Simulation summary

compound & system & theory & remark & surface deformation energy [eV] & deformation energy of the adsorbate [eV] & interaction energy (E_int) of the distorted fragments, adsorbate and surface [eV] & nonlocal dispersion contribution to the adsorption energy [eV] & ΔZPVE upon adsorption [eV] & highest normal-mode wavenumber of the adsorbate in the harmonic approximation [cm-1] \\
\hline
H2 on amorphous SiO2 with 4.1 OH/nm² & molecular adsorption, coverage 0.69 nm⁻² & r2SCAN+rVV10 & one small patch, and a learned potential made the glass; the surface is metastable, as it has a lower form & 0.00 & 0.00 & -0.11 & -0.04 & 0.07 & 4345 \\